First-principles data

At the harmonic transition-state theory on r2SCAN+rVV10//rev-vdW-DF2 level, the elementary step CH<sub>3</sub>C(CH)OH* + * → CH<sub>2</sub>C(CH)OH* + H* on Ru(0001) (remark: the same calculation in rev-vdW-DF2 missed its lab check on barriers) shows a log10 of the rate constant of the forward reaction in s⁻¹ at 200 °C of 6.7, a log10 of the rate constant of the forward reaction in s⁻¹ at 300 °C of 7.9, a log10 of the rate constant of the forward reaction in s⁻¹ at 400 °C of 8.8 and a log10 of the backward rate constant in site⁻¹ s⁻¹ at 300 °C and unit coverages of 4.5.
At the harmonic transition-state theory on rev-vdW-DF2 level, NH<sub>3</sub>* dissociation to NH<sub>2</sub>* + H* on CH<sub>2</sub>CHCH<sub>2</sub>/Mo(110) with 1.8 CH<sub>2</sub>CHCH<sub>2</sub> species/nm² (cell cross-section 1.12 nm^2) (remark: this method missed its lab check on clean surfaces' barriers) shows a log10 of the rate constant of the forward reaction in s⁻¹ at 200 °C of 6.9, a log10 of the rate constant of the forward reaction in s⁻¹ at 300 °C of 7.9, a log10 of the rate constant of the forward reaction in s⁻¹ at 400 °C of 8.5 and a log10 of the backward rate constant in site⁻¹ s⁻¹ at 300 °C and unit coverages of -1.1.
At the harmonic transition-state theory on optB88-vdW//rev-vdW-DF2 level, dissociation of adsorbed SiHOC(CH<sub>3</sub>)(CHC(CH<sub>3</sub>)(O)) into acac* and SiH* on Rh(211) (acac: acetylacetonate) (remark: the same calculation in rev-vdW-DF2 missed its lab check on barriers; a bond is so stretched that an adsorbate may be little more than its pieces) shows a log10 of the rate constant of the forward reaction in s⁻¹ at 200 °C of 9.8, a log10 of the rate constant of the forward reaction in s⁻¹ at 300 °C of 10.4 and a log10 of the rate constant of the forward reaction in s⁻¹ at 400 °C of 10.7.